{"formula": "Si2 on Ni-terminated δ-Ni2Si(100), indexed with b < a < c", "xc": "RPBE//rev-vdW-DF2", "remark": "the same calculation in rev-vdW-DF2 missed its lab check", "formation energy w.r.t. SiH4(g) + H2(g) [eV]": -0.98}
{"formula": "surface reaction P2_ads → 2 P_ads at the Al/Rh-terminated (110) surface of RhAl", "xc": "RPBE//rev-vdW-DF2", "remark": "not checked against measurements; an adsorbate's atoms are at most weakly bonded to each other", "reaction energy at infinite separation of the adsorbed species [eV]": 0.33}
{"formula": "amorphous indium gallium oxide (In:Ga = 2:1 in atomic ratio) with interstitial oxygen", "case": "at a site where it relaxes in charge state 0 to a peroxide ion, with O–In bonds of 2.10 and 2.12 Å on one O and 2.27 and 2.33 Å on the other", "xc": "hybrid DFT (HSE06)", "remark": "a learned potential made the glass; not checked against measurements, and a related check on crystals missed; a single hole may be bound too weakly; one site in one model", "acceptor level (0/−1) below Ec [eV]": 0.28, "double acceptor level (−1/−2) below Ec [eV]": 1.23, "acceptor level (0/−1) above Ev [eV]": 2.23, "double acceptor level (−1/−2) above Ev [eV]": 1.29}
{"formula": "gaseous TiHF", "case": "name: fluorohydridotitanium", "xc": "ωB97X-D3(BJ)", "distance between the titanium and hydrogen atoms [Å]": 1.764, "distance between the titanium and fluorine atoms [Å]": 1.804, "bond angle ∠(F–Ti–H) [deg]": 128}
{"formula": "CH2CHCHCHO(ads) → CH2CHCHCO(ads) + H(ads) on the Rh(211) surface", "xc": "optB88-vdW//rev-vdW-DF2", "remark": "the same calculation in rev-vdW-DF2 missed its lab check", "forward activation barrier from the adsorbed reactant [eV]": 0.89}
{"formula": "free pair of neutral niobium and technetium atoms", "case": "lowest potential curve found, separated-atom asymptote set to zero", "xc": "scalar-relativistic PBE0", "remark": "not checked against measurements", "interaction potential at an internuclear distance of 0.7 Å [eV]": 857.6, "interaction potential at an internuclear distance of 0.8 Å [eV]": 512.5, "interaction potential at an internuclear distance of 0.9 Å [eV]": 300.5, "interaction potential at an internuclear distance of 1 Å [eV]": 175.5, "interaction potential at an internuclear distance of 1.1 Å [eV]": 102.2, "interaction potential at an internuclear distance of 1.2 Å [eV]": 58.30}
{"formula": "Pd + Pd system (two neutral atoms in free space)", "case": "lowest-energy electronic solution found, head-on encounter, energy as ECM", "xc": "scalar-relativistic r²SCAN", "remark": "not checked against measurements", "internuclear separation at closest approach for E = 1000 eV [Å]": 0.698, "internuclear separation at closest approach for E = 3000 eV [Å]": 0.501}
{"formula": "H/Si(111) at a coverage of one H on every top-layer Si atom", "case": "etch step (*Si)3Si• + CHF3(g) → (*Si)3SiF + CHF2(g) (the dangling bond taking F from CHF3), in-plane cell area of 1.15 nm²", "xc": "HSE06-D3(BJ)//r²SCAN+rVV10 with a ωB97M-V cluster correction", "remark": "r2SCAN+rVV10 missed its lab check on barriers; semilocal DFT tends to lower or remove radicals' barriers", "activation barrier relative to the adsorbed reactants [eV]": 1.51, "ETS (relative to separated reactants) [eV]": 1.38, "energy barrier for the back reaction from the adsorbed product complex [eV]": 1.82, "ΔE_overall (maximum of later-state minus earlier-state energy, incl. desorption) [eV]": 1.51}
{"formula": "CH3O(ads) → CH3(ads) + O(ads) on the Mo(321) surface", "xc": "harmonic transition-state theory on rev-vdW-DF2", "remark": "this method missed its lab check on barriers", "log10(kf/s⁻¹) at 200 °C": 0.2, "log10(kf/s⁻¹) at 300 °C": 2.5, "log10(kf/s⁻¹) at 400 °C": 4.1, "base-10 logarithm of the per-site reverse rate constant in s⁻¹ at 300 °C and unit coverages": -10.1}
{"formula": "reaction of the H2F3⁻ anion with Si(OSiH3)(OH)2–OSiH3 (model compound for SiO2) that cleaves the Si–O linkage in water", "case": "associative pathway, 3 additional explicit waters, etchant concentration 1 mol/L", "xc": "PBE0-D3(BJ)/SMD//B3LYP-D4", "remark": "this method missed its lab check; the change with temperature is unreliable", "lg(k/s⁻¹) per bond from Eyring theory at 80 °C and c(etchant) = 1 mol/L": 2.5}
{"formula": "PtGe2", "sg": "Pnnm", "case": "r2SCAN structure, axes c < a < b", "xc": "hybrid DFT (HSE06)", "resistivity–mean free path product for transport along a, constant-λ approximation [×10⁻¹⁶ Ω m²]": 21.2, "ρλ along the b axis at constant λ [×10⁻¹⁶ Ω m²]": 13.3, "resistivity–mean free path product for transport along c, constant-λ approximation [×10⁻¹⁶ Ω m²]": 18.6, "constant-mean-free-path ρλ (harmonic mean over the three principal axes) [×10⁻¹⁶ Ω m²]": 17.1}
{"formula": "intermetallic PtAg3", "sg": "Pm-3m", "case": "at the r2SCAN equilibrium geometry", "xc": "PBEsol + Boltzmann transport with a constant mean free path", "remark": "the same calculation in r2SCAN missed its lab check", "apparent carrier density 1/(e·abs(⟨RH⟩)) at 295 K [×10²² cm⁻³]": 8.94, "μH(295 K) per nm of mean free path [cm² V⁻¹ s⁻¹]": 0.690}
{"formula": "clean Co(0001)", "case": "surface Co atom (bonded to 9 Co, and to C of the adsorbate; 0.1 Å above the adsorbate-free surface's top heavy atom; one of 3 alike) beside reacted AlMe2Cl (split into CH3Al (on Co), CH3 (on Co) and Cl (on Co)), surface coverage 1.19 nm⁻²", "xc": "r²SCAN ΔSCF on r²SCAN+rVV10 geometries", "remark": "its lab check passed, but had no case like this; its calibration, in a metal, may not carry over; other products may be lower; about the mean of a spin-split line", "cobalt 2p3/2 electron binding energy below the Fermi level after calibration against a single experimental peak [eV]": 778.38}
{"formula": "the aqueous equilibrium [Au(H2O)2]⁺ + NH3 ⇌ [Au(NH3)(H2O)]⁺ + H2O", "xc": "DLPNO-CCSD(T)/CBS//B3LYP-D4 plus ωB97M-V/SMD solvation with no outer waters", "remark": "the same calculation in ωB97M-V/SMD missed its lab check; the method's mean absolute error on like measurements is 9.5 log units", "decadic logarithm of the complexation constant at 25 °C": 16.4}
{"formula": "2-atom Rh cluster on the bare RuO2(110) surface", "case": "most stable configuration found, no reaction with the surface", "xc": "RPBE", "remark": "the same calculation in r2SCAN+rVV10 missed its lab check; the slab's magnetism may be an artefact", "energy per atom to break the cluster up completely into isolated adatoms on the surface [eV]": 0.46, "energy to remove one atom from the cluster as an isolated adatom [eV]": 0.91, "energy per atom above the bulk-metal reference [eV]": 2.01, "average energy per atom needed to remove all atoms of the cluster from the surface to vacuum as free atoms [eV]": 2.98}
{"formula": "polar orthorhombic (Pca21) HfO2 with Sc on 6.25% of the cation sites and compensating vacancies on 1.56% of the O sites", "case": "(001) film at -1% biaxial strain, one quasi-random Hf30Sc2O63 cell", "xc": "r²SCAN+rVV10", "average effective coordination number of Sc": 6.3, "mean bond length around Sc [Å]": 2.127, "average effective coordination number of Hf": 6.7, "mean bond length around Hf [Å]": 2.120, "average effective coordination number of O": 3.4, "mean bond length around O [Å]": 2.119}
{"formula": "gas-phase dissociation SnMe2(SiH3) → SnMe(SiH3) + CH3", "xc": "ωB97M-V//ωB97X-D3(BJ)", "remark": "not checked against measurements", "bond dissociation energy at 0 K [eV]": 1.81}
{"formula": "dissociative ionization of gaseous ReOCl2 into ReOCl + Cl⁺ + 2 e⁻ by electron impact", "xc": "r²SCAN-D4//ωB97X-D3(BJ)", "remark": "not checked against measurements", "0 K thermochemical limit for the reaction [eV]": 17.45}
{"formula": "Co(iPr-dad)2 adsorbed on Co/Si-terminated CoSi(100) precovered with 20.5 Co per nm²", "case": "1.56 nm² cell, iPr-dad: 1,4-diisopropyl-1,4-diazabutadiene", "xc": "rev-vdW-DF2", "remark": "this method missed its lab check on clean surfaces; it binds differently on the clean surface", "adsorption energy difference from the bare surface (positive if weaker) [eV]": -2.41}
{"formula": "adatom of Se on free-standing puckered monolayer GeSe", "xc": "r²SCAN+rVV10", "remark": "not checked against measurements", "formation energy for q = 0 with μ_Se = E(bulk Se) [eV]": 0.22, "neutral-state formation energy at the Ge-rich chemical potential limit [eV]": 0.39, "neutral-state formation energy at the Se-rich chemical potential limit [eV]": 0.22}
{"formula": "titanium trialuminide", "sg": "I4/mmm", "case": "(001) surface plane, outer planes as cut: AlTi/Al2/AlTi/Al2 at depths of 0.0/2.2/4.3/6.5 Å, axes: 3.8 × 3.8 × 8.6 Å", "xc": "rev-vdW-DF2", "remark": "not checked against measurements", "E_vac − EF [eV]": 4.5}
{"formula": "hydroxylated (-111) face of monoclinic-phase HfO2 bearing 2.3 terminal and 2.3 bridging OH groups per square nanometer", "case": "C atom (bonded to O and Co) of intact adsorbed CoCp(CO)2, surface coverage 0.76 nm⁻²", "xc": "r²SCAN on r²SCAN+rVV10 geometries", "remark": "a bond of the surface opens; less sure, as electrons probably drifted into a level that the hole pulls down", "C Bader charge (core-hole state, incl. hole charge) [e]": 0.25, "extra electrons in the adsorbate's Bader volumes with the core hole relative to the ground state (overestimate of charge transfer)": 0.25}
{"formula": "second transition state in the aqueous cleavage of the Ge-S bond of Ge(OH)3-SGeH3 (a cluster model of sulfur-passivated germanium) by water", "case": "3 further explicit waters, in pure water, associative path; at this point: Ge-S breaks", "xc": "B3LYP-D4/C-PCM", "Ge–S distance to the leaving group [Å]": 3.137, "magnitude of the unstable-mode frequency [1/cm]": 51}
{"formula": "monoclinic zirconia", "case": "tin substitutional on zirconium, neutral, 1e20 defects/cm³, axes a < b < c", "xc": "r²SCAN + T-matrix and Boltzmann transport", "remark": "this method missed its lab check; the host's anharmonic force constants fit less well than usual", "lattice contribution to the thermal conductivity parallel to a at room temperature [W/(m K)]": 9.65, "phonon thermal conductivity in the b direction at room temperature [W/(m K)]": 11.2, "lattice thermal conductivity perpendicular to the ab plane at room temperature [W/(m K)]": 8.65}
{"formula": "HfCuSiAs", "sg": "P4/nmm", "case": "at the r2SCAN equilibrium geometry", "xc": "r²SCAN + Boltzmann transport with a constant relaxation time", "remark": "this method missed its lab check on Hall coefficients for a constant mean free path; a component's sign depends on the scattering that is assumed; so anisotropic that a polycrystal's value can lie far from the mean", "ordinary RH (B ∥ a, B → 0, 295 K) [×10⁻¹⁰ m³/C]": -3.90, "initial slope dρ_H/dB of the ordinary Hall resistivity at 295 K for B ∥ c (negative if electron-like) [×10⁻¹⁰ m³/C]": 4.17, "direction-averaged ordinary low-field Hall coefficient RH at 295 K (negative for electrons) [×10⁻¹⁰ m³/C]": -1.21}
{"formula": "free pair of neutral beryllium and scandium atoms", "case": "lowest state found, V(r)/(Z_1Z_2e²/4πε_0r)", "xc": "scalar-relativistic r²SCAN", "remark": "not checked against measurements", "Coulomb screening factor for atoms 0.7 Å apart": 0.0552, "Coulomb screening factor for atoms 0.8 Å apart": 0.0394, "Coulomb screening factor for atoms 0.9 Å apart": 0.0275, "Coulomb screening factor for atoms 1 Å apart": 0.0191, "Coulomb screening factor for atoms 1.1 Å apart": 0.0135, "Coulomb screening factor for atoms 1.2 Å apart": 0.00983}
{"formula": "reaction of the OH⁻ anion with SiH(GeH3)2–GeH3 (model compound for SiGe) that cleaves the Si–Ge linkage in water", "case": "associative pathway, 3 additional explicit waters, etchant concentration 1 mol/L", "xc": "ωB97M-V/SMD//B3LYP-D4", "remark": "this method missed its lab check; the change with temperature is unreliable; ωB97M-V's barriers for Ge and SiGe are far above those from measured etch rates", "Gibbs energy of activation at 80 °C taken as the largest increase from the reactants or any preceding minimum [kJ mol⁻¹]": 65.6, "lg(k/s⁻¹) per bond from Eyring theory at 80 °C and c(etchant) = 1 mol/L": 3.2}
{"formula": "hexagonal copper(I) phosphide", "case": "at the r2SCAN equilibrium geometry", "xc": "DFT (r2SCAN)", "ballistic conductance per unit area across the (0001) plane [×10¹⁵ S/m²]": 0.103, "ballistic conductance per unit area across the (10-10) plane [×10¹⁵ S/m²]": 0.113, "ballistic conductance per unit area across the (11-20) plane [×10¹⁵ S/m²]": 0.114, "ballistic conductance per unit area across the (10-11) plane [×10¹⁵ S/m²]": 0.110}
{"formula": "hydroxylated α-Al2O3(0001), with 15.3 bridging OH per nm²", "case": "Si atom (in C3H9Si; bonded to 3 C, and to O of the surface) of the adsorbed product of the step O-H* + SiMe3Cl → O-SiMe3* + HCl, coverage 0.73 per nm²", "xc": "HSE06 ΔSCF on r²SCAN+rVV10 geometries", "remark": "its lab check passed, but had no case like this; the product may have lower forms", "Si 2p3/2 XPS binding energy referred to the vacuum level of the surface before adsorption and calibrated to a single measured peak [eV]": 104.93}
{"formula": "gas-phase reaction Ru3(CO)12 → 3 Ru(CO)4", "xc": "ωB97M(2)//PBE0-D3(BJ)", "remark": "not checked against measurements; far from the other functionals", "enthalpy change of dissociation at 298 K [kJ mol⁻¹]": 466.6}
{"formula": "4H-silicon carbide", "case": "titanium in an interstitial position, 4H polytype, charge +2, spin 1, about C3v symmetry, nucleus: Ti with 6 C at 2.09 to 2.34 Å and 6 Si at 2.22 to 2.53 Å, part of the defect and with the most spin", "xc": "hybrid DFT (HSE06)", "remark": "transition-metal guests' couplings missed their lab check; much of the isotropic part may be the PAW potential's error; the orbital term is left out, and may be large", "isotropic hyperfine parameter a for ⁴⁷Ti [MHz]": 20.9}
{"formula": "unsupported 6-cation-layer HfO2 (-111) slab cleaved from the monoclinic P21/c phase", "case": "adsorbate-free, 2 In substituted for Hf and 1 O removed per 44 Å² cell, In at the film center", "xc": "LDA on r²SCAN+rVV10 geometries", "remark": "not checked against measurements", "solution energy (taking up bixbyite In2O3 and giving off monoclinic HfO2) [eV per In]": 1.068, "magnitude of the dopant-induced change in the vacuum potential step across the slab [eV]": 0.12}